| Formula | System | Theory | Remark | log10(k/s⁻¹) from the adsorbed state at 250 °C |
|---|---|---|---|---|
| pristine W(110) | reaction Mo(cht)(CO)3 → Mo(cht)(CO)2* + CO* (Mo(cht)(CO)3 = tricarbonyl(cycloheptatriene)molybdenum) at a full inhibitor layer of acetic acid (bound by AcOH → C2H3O2* + ½ H2; 7.4 per nm²), lateral cell area 1.48 nm², under 10 Pa of gas | transition-state theory on rev-vdW-DF2//r2SCAN+rVV10 | not checked against measurements; from a constrained structure, not a true saddle; with estimated vibrations | -53.9 |
| amorphous SiO2 surface with 4.1 F atoms per nm² | reaction MoCl5 → MoCl4* + Cl* (opening one of the surface's Si-O bonds), lateral cell area 1.45 nm², under 10 Pa of gas | transition-state theory on rev-vdW-DF2//r2SCAN+rVV10 | this method missed its lab check on sticking probabilities; one patch of a glass that a learned potential made; the slab has a lower form; with estimated vibrations | 0.3 |
| a-HfO2 with a surface OH coverage of 6.7 per nm² | reaction O-[C6H11]* + Ru(EtCp)2 → O-Ru(EtCp)* + [C6H11]EtCp (Ru(EtCp)2 = bis(ethylcyclopentadienyl)ruthenium) at a full inhibitor layer of 3-hexyne (bound by hexyne + H* → C6H11*; 2.5 per nm²), less one molecule per cell,, lateral cell area 1.19 nm², under 10 Pa of gas | transition-state theory on rev-vdW-DF2//r2SCAN+rVV10 | not checked against measurements; crowded by its periodic images; one patch of a glass that a learned potential made; with estimated vibrations | -18.7 |
| amorphous WO3 with an OH density of 4.1 nm⁻², as a model of native W oxide | reaction C3H9OSi* + H2 → C3H10OSi + H* at a full inhibitor layer of (dimethylamino)trimethylsilane (bound by SiMe3(NMe2) + H* → SiC3H9* + C2H7N; 2.7 per nm²), lateral cell area 1.46 nm², under 10 Pa of gas | transition-state theory on rev-vdW-DF2//r2SCAN+rVV10 | r2SCAN+rVV10 missed its lab check on layers' densities and losses; one patch of a glass that a learned potential made; with estimated vibrations | -11.9 |
| Cu2O(100) with 5.6 bridging OH/nm² (model of native copper oxide) | reaction RuCp2 → C10H9Ru* + H* (by C-H scission; RuCp2 = bis(cyclopentadienyl)ruthenium), lateral cell area 1.43 nm², under 10 Pa of gas | transition-state theory on optB88-vdW//r2SCAN+rVV10 | r2SCAN+rVV10 missed its lab check on sticking probabilities; a higher saddle may lie on the way | -1.9 |
| amorphous Al2O3 with 7.2 OH per nm² | reaction O-H* + HfCl4 → O-HfCl3* + HCl at a full inhibitor layer of butylphosphonic acid (bound by BuPO3H2 + OH* → PC4H10O3* + H2O; 5.4 per nm²), 1.11 nm² cell, gas at 10 Pa | transition-state theory on HSE06-D3(BJ)//r2SCAN+rVV10 | not checked against measurements; from a constrained structure, not a true saddle; one patch of a glass that a learned potential made; the reference layer relaxed to a lower form; the slab has a lower form; with estimated vibrations | -50.1 |
| bare Ru(0001) | reaction Ru(chd)(CO)3 → C9H7O3Ru* + H* (by C-H scission; Ru(chd)(CO)3 = tricarbonyl(1,3-cyclohexadiene)ruthenium) at a full inhibitor layer of pyridine (bound by pyridine → pyridine*; 2.5 per nm²), 1.57 nm² cell, gas at 10 Pa | transition-state theory on optB88-vdW//r2SCAN+rVV10 | not checked against measurements; the inhibitors move aside, over an unknown barrier; with estimated vibrations | -5.2 |
| pristine Cu(111) | reaction SiH3(NiPr2) → C6H16NSi* + H* (by C-H scission; SiH3(NiPr2) = (diisopropylamino)silane) at a full inhibitor layer of butanethiol (bound by BuSH → C4H9S* + ½ H2; 6.1 per nm²), lateral cell area 1.48 nm², under 10 Pa of gas | transition-state theory on optB88-vdW//r2SCAN+rVV10 | not checked against measurements; a surface atom is drawn up, over an unknown barrier; from a constrained structure, not a true saddle; with estimated vibrations | -31.5 |